Computed values

Task: estimate the PET-OMat-S (machine-learned potential) result for orthorhombic Co₅Ni₃Pt₂ (Amm2) (strained +2.25% in shear between [010] and [001]).
Answer: E_strain 1.761 meV/atom and shear stress component 2.097 GPa

Q: What does PET-OMat-S (machine-learned potential) give for orthorhombic VPdAu (Pmmm) (uniaxial strain ε = -2% along [001])?
A: The E_strain is 3.620 meV/atom and the tension-positive uniaxial stress is -3.914 GPa.

Q: What does PBEsol give for monoclinic Mg₄La₄N₄SO₃ (Cm) ((001) biaxial strain, ε = +4.5%)?
A: The E_strain is 17.88 meV/atom and the mean in-plane normal stress in the tension-positive convention is 3.728 GPa.

Q: What does PBEsol give for rhombohedral Pb₃Cd₂Se₅ (R3̄m) (+2% axial strain along [112̄0] at fixed cross-section)?
A: The E_strain is 2.620 meV/atom and the tension-positive uniaxial stress is 1.723 GPa.

Q: What does BLYP+D3 give for kesterite Cu₂ZnSnSe₄ (strained +3% in shear between [100] and [001])?
A: The E_strain is 2.258 meV/atom and the shear stress component is 1.028 GPa.

Q: What does r2SCAN give for monoclinic TaAs₂ (C2/m) (strained +1.5% in shear between [010] and [001])?
A: The E_strain is 1.339 meV/atom and the shear stress component is 1.588 GPa.

Q: What does PET-OMat-S (machine-learned potential) give for tetragonal CaCoNiGe₂ (I4̄m2) ((001) biaxial strain, ε = -3%)?
A: The E_strain is 8.763 meV/atom and the mean in-plane normal stress in the tension-positive convention is -3.039 GPa.

Task: estimate the PBEsol result for monoclinic Sn₃SeTe₂ (C2/c) ((001) biaxial strain, ε = -2.4%).
Answer: E_strain 6.830 meV/atom and mean in-plane normal stress in the tension-positive convention -1.429 GPa

Q: What does PBEsol give for tetragonal Fe₈Ag (I4/mmm) ((001) in-plane biaxial strain of -3.6%, no out-of-plane cell relaxation) (remark: doubtful)?
A: The E_strain is 38.16 meV/atom.

Task: estimate the EAM (force field) result for orthorhombic Zr₂CoNi (Amm2) (-3% axial strain along [001] at fixed cross-section) (remark: doubtful: it relaxed to a cell whose proportions differ from the given one's by over 8%).
Answer: E_strain 11.10 meV/atom and tension-positive uniaxial stress -7.771 GPa

Task: estimate the SevenNet-l3i5 (machine-learned potential) result for orthorhombic Mn₃CuAl₄ (Pmmm) ((001) biaxial strain, ε = -1.2%).
Answer: E_strain 3.222 meV/atom and mean in-plane normal stress in the tension-positive convention -3.498 GPa

Q: What does GFN1-xTB (tight binding) give for B5AlP5As (P3m1) (-1.5% uniaxial strain along [11-20])?
A: The E_strain is 2.551 meV/atom and the tension-positive uniaxial stress is -4.036 GPa.

Task: estimate the PET-OMAD-S (machine-learned potential) result for cubic SiTe₂ (Pa3̄) (uniaxial strain ε = +1.6% along [111]).
Answer: E_strain 0.372 meV/atom and tension-positive uniaxial stress 0.265 GPa

Q: What does PBEsol give for tetragonal La₂Ir₃CuGa₄ (P4̄m2) ((110) biaxial strain, ε = -2%) (remark: doubtful)?
A: The E_strain is 3.342 meV/atom.

Task: estimate the MACE-MPA-0 (machine-learned potential) result for ZnGaAlS4 (I-4) (+2.4% biaxial strain in the (001) plane, other dimensions held).
Answer: E_strain 7.186 meV/atom and mean in-plane normal stress in the tension-positive convention 2.128 GPa

Task: estimate the SevenNet-l3i5 (machine-learned potential) result for hexagonal CaCo₅ (P6/mmm) (strained +1.2% in shear between [112̄0] and [11̄00]).
Answer: E_strain 0.162 meV/atom and shear stress component 0.310 GPa

Task: estimate the PET-OMat-S+D3(BJ) (machine-learned potential) result for hexagonal NaCaLuH₆ (P6̄) ((112̄0) biaxial strain, ε = +1.6%).
Answer: E_strain 1.927 meV/atom and mean in-plane normal stress in the tension-positive convention 1.870 GPa

Task: estimate the MACE-MPA-0 (machine-learned potential) result for YRu4Si6 (I-42m) (-4.5% uniaxial strain along [110]).
Answer: E_strain 8.719 meV/atom and tension-positive uniaxial stress -3.559 GPa

Task: estimate the PBEsol result for scheelite-type CaMoO₄ ((001) biaxial strain, ε = -2%).
Answer: E_strain 6.320 meV/atom and mean in-plane normal stress in the tension-positive convention -3.876 GPa

Task: estimate the PET-MAD-S 1.6 (machine-learned potential) result for monoclinic PbGe₃Si₁₄C₂ (Pm) ((100) biaxial strain, ε = -1%).
Answer: E_strain 2.084 meV/atom and mean in-plane normal stress in the tension-positive convention -1.821 GPa

Task: estimate the rigid-ion Morse (force field) result for delafossite ScCuO₂ (R3̄m) ((112̄0) in-plane biaxial strain of +4.5%, no out-of-plane cell relaxation).
Answer: E_strain 59.84 meV/atom and mean in-plane normal stress in the tension-positive convention 14.36 GPa

Task: estimate the SevenNet-l3i5 (machine-learned potential) result for trigonal LiYbAg₂Sb₂ (P3̄m1) ((0001) biaxial strain, ε = -1.5%).
Answer: E_strain 2.822 meV/atom and mean in-plane normal stress in the tension-positive convention -1.319 GPa

Q: What does SevenNet-l3i5 (machine-learned potential) give for Ce2CuRuSi2 (P-4m2) (+1.5% biaxial strain in the (001) plane)?
A: The E_strain is 3.753 meV/atom and the mean in-plane normal stress in the tension-positive convention is 2.054 GPa.

Q: What does PET-MAD-S 1.6 (machine-learned potential) give for monoclinic GaAl₃N₂As₂ (Cm) ((010) biaxial strain, ε = -0.5%)?
A: The E_strain is 0.525 meV/atom and the mean in-plane normal stress in the tension-positive convention is -1.066 GPa.

Q: What does PET-MAD-S 1.6 (machine-learned potential) give for Rh3Zn (Imm2) (+1.5% biaxial strain in the (100) plane, other dimensions held)?
A: The E_strain is 9.286 meV/atom and the mean in-plane normal stress in the tension-positive convention is 7.007 GPa.

Q: What does PET-OMat-S (machine-learned potential) give for A-type Y₂O₃ (uniaxial strain ε = -1.2% along [11̄00])?
A: The E_strain is 0.381 meV/atom and the tension-positive uniaxial stress is -0.789 GPa.

Task: estimate the r2SCAN+rVV10 result for GeBiSbTe4 (Cm) (-3.6% biaxial strain in the (100) plane, other dimensions held).
Answer: E_strain 26.52 meV/atom and mean in-plane normal stress in the tension-positive convention -3.800 GPa

Task: estimate the PET-MAD-S 1.6 (machine-learned potential) result for BaSrTi2O6 (P4mm) (-0.8% biaxial strain in the (001) plane).
Answer: E_strain 1.564 meV/atom and mean in-plane normal stress in the tension-positive convention -2.527 GPa

Task: estimate the SevenNet-0+D3(BJ) (machine-learned potential) result for rhombohedral CdSnO₃ (R3̄c) ((0001) biaxial strain, ε = -1%).
Answer: E_strain 2.627 meV/atom and mean in-plane normal stress in the tension-positive convention -3.360 GPa

Q: What does MACE-MPA-0 (machine-learned potential) give for ferberite (FeWO₄) ((001) biaxial strain, ε = +2.25%)?
A: The E_strain is 6.923 meV/atom and the mean in-plane normal stress in the tension-positive convention is 3.986 GPa.

Task: estimate the PBEsol result for orthorhombic Ba₂ZnBi₂ (Ibam) (uniaxial strain ε = -2.4% along [010]).
Answer: E_strain 4.755 meV/atom and tension-positive uniaxial stress -1.735 GPa

Task: estimate the PET-MAD-S 1.6 (machine-learned potential) result for In6S7 (P21/m) (+0.8% uniaxial strain along [010]).
Answer: E_strain 0.362 meV/atom and tension-positive uniaxial stress 0.607 GPa